Si-site P complexed with H in the vicinity of the Si(001)–HfO2 interface, distance from interface 1 0.4 Å, within Si, upper (001) face adjoining HfO2 by TASK (remark: one site in one model; includes a wider rearrangement of the stack; the same calculation in HSE06 missed its lab check) → transition level above valence band of Si (0/-2) 0.47 eV
interstitial H near the interface of Si3N4 on Si(111), 0.6 Å into the amorphous Si3N4 from interface 1, bonded to 1 N at charge +1, bonded to 1 Si at charge -1 by HSE06 (remark: one site in one model; one charge is only metastable; its rebonding leaves an atom further out short of a bond; this method missed its lab check) → transition level above valence band of Si (+1/0) 1.62 eV, transition level below conduction band of Si (+1/0) -0.49 eV, transition level above valence band of amorphous Si3N4 (+1/0) 3.11 eV, transition level below conduction band of amorphous Si3N4 (+1/0) 1.33 eV
N on Si's site with added H near the interface of Si2N2O on Si(001), 3.9 Å into the Si from interface 1 by HSE06 (remark: one site in one model; includes a wider rearrangement of the stack; an unsure charge correction; this method missed its lab check) → transition level above valence band of Si (+1/0) 0.96 eV
O vacancy near the interface in HfO2/SiO2/Si(001), located 3.6 Å into the amorphous HfO2 film from interface 3, the second SiO2/HfO2 interface, bonded to 3 Hf atoms by r2SCAN (remark: one site in one model; a metastable level in HSE06; the same calculation in HSE06 missed its lab check) → transition level above valence band of Si (+1/0) 0.33 eV
P on Si's site near the interface of SiO2 on Si(001) (model 3), distance to interface 2 = 1.5 Å, in a-SiO2, O coordination number 4 by TASK (remark: one site in one model; one charge is only metastable; includes a wider rearrangement of the stack; not converged with the cell's size; the same calculation in HSE06 missed its lab check) → transition level above valence band of Si (+1/-1) 1.50 eV, transition level above valence band of Si (0/-1) 1.44 eV
H interstitial close to the Si(001)/Al2O3 interface, 3.7 Å into the Si from interface 1, the upper (001) face of Si against Al2O3, bonded to 2 Si at charge +1, bonded to 1 Si at charge -1 by TASK (remark: one site in one model; the same calculation in HSE06 missed its lab check) → transition level above valence band of Si (0/-1) 0.74 eV